RPBE run on F at the Σ11 (113)[1-10] STGB in fcc Rh, GB solute coverage = 1.19 atoms nm⁻² (remark: the same calculation in r2SCAN missed its lab check) finished: minimum segregation energy over all sites, relative to the most stable bulk Rh site (negative if bound) = -0.74 eV